{"compound": "CoFeNi", "space_group": "P3m1, #156", "method": "DFT-PBEsol", "length of lattice vector a [angstrom]": 2.457, "unit-cell parameter c [angstrom]": 6.097, "density ρ [g/cc]": 9.036, "⟨dNN⟩ [angstrom]": 2.457, "average distance d_avg from Ni to the 12 nearest atoms [angstrom]": 2.464}
{"compound": "ordered SnS0.25Se0.75", "space_group": "Pm, #6", "method": "rev-vdW-DF2", "length of lattice vector a [angstrom]": 4.429, "b [angstrom]": 4.162, "unit-cell parameter c [angstrom]": 11.63, "density ρ [g/cc]": 5.763, "⟨dNN⟩ [angstrom]": 2.739, "angle β between the conventional lattice vectors a and c [degrees]": 90.04}
{"compound": "ordered PtSe0.5Te0.5", "system": "freestanding sheet, two layers, parallel, Se over Te", "method": "PBE+D3(BJ)", "length of lattice vector a [angstrom]": 3.882, "⟨dNN⟩ [angstrom]": 2.531, "thickness between the outermost atoms [angstrom]": 10.72, "center-to-center interlayer distance [angstrom]": 6.830}
{"compound": "ordered Zr0.5Ti0.5Si", "space_group": "P2_1/m, #11", "method": "DFT-r2SCAN", "length of lattice vector a [angstrom]": 5.169, "b [angstrom]": 3.712, "unit-cell parameter c [angstrom]": 6.793, "density ρ [g/cc]": 4.976, "⟨dNN⟩ [angstrom]": 2.540, "angle β between the conventional lattice vectors a and c [degrees]": 91.21}
{"compound": "BrPZn2", "system": "freestanding sheet, two layers, parallel, Br over Br", "method": "PBE+D3(BJ)", "length of lattice vector a [angstrom]": 3.978, "⟨dNN⟩ [angstrom]": 2.364, "thickness between the outermost atoms [angstrom]": 10.38, "center-to-center interlayer distance [angstrom]": 6.746}
{"compound": "SSeSn", "system": "freestanding sheet", "method": "r²SCAN+D3(BJ)", "length of lattice vector a [angstrom]": 3.739, "⟨dNN⟩ [angstrom]": 2.627, "thickness between the outermost atoms [angstrom]": 3.042}
{"compound": "Cr2S2Se", "system": "sheet, two layers, parallel, S over S", "method": "PBE+D3(BJ)", "length of lattice vector a [angstrom]": 3.405, "⟨dNN⟩ [angstrom]": 2.247, "thickness between the outermost atoms [angstrom]": 16.66, "center-to-center interlayer distance [angstrom]": 9.943}
{"compound": "CoFeNiPt", "space_group": "P4/mmm, #123", "method": "DFT-PBE", "length of lattice vector a [angstrom]": 3.768, "unit-cell parameter c [angstrom]": 7.020, "density ρ [g/cc]": 12.28, "⟨dNN⟩ [angstrom]": 2.519, "average distance d_avg from Fe to the 12 nearest atoms [angstrom]": 2.607}